cubic Hf2NiAg (space group Fm-3m) / SCAN / theoretical bandgap energy: 0.00 eV
orthorhombic La2SeO5 (space group Aem2), at 4 GPa / hybrid DFT (HSE06) / theoretical bandgap energy: 4.60 eV
hexagonal ZrPdSn (space group P63/mmc) / DFT (LDA) / theoretical bandgap energy: 0.00 eV
Ga3AlSb4 (space group Pm) / HISS / theoretical bandgap energy: 1.07 eV
cubic AuLi (space group P213), in the AuZn lattice / SG4 / theoretical bandgap energy: 0.00 eV
monoclinic Ba2V3O9 (space group P21), +0.75% strain applied along the [001] axis / r2SCAN+D3(BJ)-ATM / theoretical bandgap energy: 0.79 eV
Ag2TlBiCl6 (space group R3), +2% biaxial strain in the (0001) plane / DD-PBE0 / theoretical bandgap energy: 4.76 eV
trigonal Mg5ZnO6 (space group P-3m1), under biaxial strain of +2.25% in the (0001) plane / hybrid DFT (HSE06) / theoretical bandgap energy: 5.15 eV
orthorhombic SrCaTi2O6 (space group Imm2) / HSE03+SOC / theoretical bandgap energy: 3.47 eV
monoclinic palladium(II) selenate (space group C2/c) / DSH / theoretical bandgap energy: 5.35 eV
monoclinic Rh3Pd2PtO6 (space group C2/m) / PBEsol+DMFT / theoretical bandgap energy: 0.00 eV
Sc2S2Te (space group Immm), +4.5% biaxial strain in the (100) plane, other dimensions held / PBEsol0 / theoretical bandgap energy: 2.25 eV
CdIn2GeN4 (space group I-42m), on the lattice of ZnIn2GeN4 / DFT (r2SCAN) / theoretical bandgap energy: 0.77 eV
trigonal SnCdS2 (space group P-3m1), in the SnHgS2 lattice / AM05 / theoretical bandgap energy: 0.00 eV
cristobalite-type PNO (space group I212121), under biaxial strain of -2% in the (010) plane / hybrid DFT (HSE06) / theoretical bandgap energy: 6.61 eV
tetragonal PdCuGa2 (space group P4/mmm), in the PdCuAl2 lattice / hybrid DFT (HSE06) / theoretical bandgap energy: 0.00 eV
monoclinic AlIn3GeO8 (space group Cm), in the AlGa3GeO8 lattice / optPBE-vdW / theoretical bandgap energy: 2.11 eV
hexagonal yttrium orthoscandate (space group P63/mmc) / hybrid DFT (HSE06) / theoretical bandgap energy: 4.92 eV; vs measured: YScO3 (phase not stated): band gap = 5.8 eV (film, co-sputtered on Ge)
orthorhombic Be4ZrTi (space group Immm), under biaxial strain of +0.5% in the (001) plane / hybrid DFT (HSE06) / theoretical bandgap energy: 0.00 eV
rhombohedral LiRhSSe (space group R3m) / DFT (r2SCAN) / theoretical bandgap energy: 0.96 eV
alpha-PbO2-type germanium(IV) oxide, under biaxial strain of +1.5% in the (001) plane, other dimensions fixed / hybrid DFT (HSE06) / theoretical bandgap energy: 3.61 eV; vs measured: unstrained GeO2 (amorphous): optical gap = 5.6 eV (absorption edge, fused glass)
InAl4P3As2 (space group R3m), at 4.5 GPa / DFT (r2SCAN) / theoretical bandgap energy: 1.38 eV
tetragonal TaVCu6Zn4 (space group I4/mmm), at 20 GPa / hybrid DFT (HSE06) (remark: doubtful: it relaxed to a cell whose proportions differ from the given one's by over 8%) / theoretical bandgap energy: 0.00 eV
monoclinic dithallium triselenide (space group C2/c) / hybrid DFT (HSE06) / theoretical bandgap energy: 0.00 eV